Calculated properties

## amorphous SiO2 with 4.1 OH groups/nm², C atom (in a molecule with no bond to the surface; bonded to O and Ru; C-O 1.17 Å, C-Ru 1.86 Å) of intact adsorbed tricarbonyl(1,3-cyclohexadiene)ruthenium, at a coverage of 0.69/nm²
HSE06 ΔSCF on r2SCAN+rVV10 geometries results
remark: not checked against measurements; one small patch, and a learned potential made the glass; the surface is metastable, as it has a lower form
core-level C 1s binding-energy shift (relative to C bonded to O and Ru in gaseous Ru(chd)(CO)3): -0.31 eV

## 0.25 ML O(hcp)/Ru(0001)-(2×2), C atom (bonded to 3 C, and to 2 Ru of the surface) of intact adsorbed benzaldehyde, at a coverage of 0.99/nm²
r2SCAN ΔSCF on r2SCAN+rVV10 geometries results
remark: not checked against measurements; a bond of the surface opens
core-level C 1s binding-energy shift (relative to C bonded to 3 C in gaseous benzaldehyde, after adding the adsorbate-free surface's work function): -1.22 eV
initial-state part of the C 1s shift (relative to C bonded to 3 C in gaseous benzaldehyde, after adding the adsorbate-free surface's work function): 1.74 eV
final-state (screening) part of the C 1s shift (relative to C bonded to 3 C in gaseous benzaldehyde, after adding the adsorbate-free surface's work function): -2.96 eV